{"compound": "bare Mo(110) surface", "system": "reaction Mo(PhEt)2 → C16H19Mo* + H* (by C-H scission; Mo(PhEt)2 = bis(ethylbenzene)molybdenum) at a full inhibitor layer of trimethoxy(propyl)silane (bound by Si(nPr)(OMe)3 → SiC5H13O2* + CH2O* + ½ H2; 2.0 per nm²), 1.54 nm² cell, gas at 10 Pa", "method": "transition-state theory on rev-vdW-DF2//r2SCAN+rVV10", "remark": "not checked against measurements; an unconfirmed saddle; assumes that the H is carried off; with estimated vibrations", "log10 of the net turnover frequency in s⁻¹ at 150 °C, neglecting competing reactions": -7.2, "log10 of the net turnover frequency in s⁻¹ at 250 °C, neglecting competing reactions": -6.3, "log10 of the net turnover frequency in s⁻¹ at 350 °C, neglecting competing reactions": -5.6}
{"compound": "amorphous SiO2 with 4.1 OH/nm²", "system": "reaction [C2H3O2]* + MoO2Cl2 → Cl* + [C2H3O2]MoO2Cl at a full inhibitor layer of acetic acid (bound by AcOH + OH* → C2H3O2* + H2O; 3.4 per nm²), less one molecule per cell,, 1.45 nm² cell, gas at 10 Pa", "method": "transition-state theory on ωB97M-V//r2SCAN+rVV10", "remark": "not checked against measurements; one patch of a glass that a learned potential made; the slab has a lower form; with estimated vibrations", "log10 of the net turnover frequency in s⁻¹ at 250 °C, neglecting competing reactions": -7.4, "log10 of the net turnover frequency in s⁻¹ at 400 °C, neglecting competing reactions": -5.9, "log10 of the net turnover frequency in s⁻¹ at 550 °C, neglecting competing reactions": -4.9}
{"compound": "bare Ru(0001)", "system": "reaction Ru(chd)(CO)3 → Ru(chd)(CO)2* + CO* (Ru(chd)(CO)3 = tricarbonyl(1,3-cyclohexadiene)ruthenium) at a full inhibitor layer of trimethoxy(propyl)silane (bound by Si(nPr)(OMe)3 → SiC6H15O3* + ½ H2; 1.9 per nm²), 1.57 nm² cell, gas at 10 Pa", "method": "transition-state theory on rev-vdW-DF2//r2SCAN+rVV10", "remark": "not checked against measurements; from a constrained structure, not a true saddle; the inhibitors move aside, over an unknown barrier; the rate leaves out the wait in a deeper state, so may be far too fast; the top may be a constrained point on the way into the layer; with estimated vibrations", "log10 of the net turnover frequency in s⁻¹ at 150 °C, neglecting competing reactions": -14.7, "log10 of the net turnover frequency in s⁻¹ at 250 °C, neglecting competing reactions": -12.3, "log10 of the net turnover frequency in s⁻¹ at 350 °C, neglecting competing reactions": -10.7}
{"compound": "bare W(110) surface", "system": "reaction HfI4 → HfI3* + I* at a full inhibitor layer of pyridine (bound by pyridine → C5H4N* + ½ H2; 4.7 per nm²), less one molecule per cell,, 1.48 nm² cell, gas at 10 Pa", "method": "transition-state theory on r2SCAN+rVV10", "remark": "not checked against measurements; from a constrained structure, not a true saddle; the inhibitors move aside, over an unknown barrier; the rate leaves out the wait in a deeper state, so may be far too fast; the top may be a constrained point on the way into the layer; with estimated vibrations", "log10 of the net turnover frequency in s⁻¹ at 150 °C, neglecting competing reactions": 4.0, "log10 of the net turnover frequency in s⁻¹ at 250 °C, neglecting competing reactions": 3.9, "log10 of the net turnover frequency in s⁻¹ at 350 °C, neglecting competing reactions": 3.9}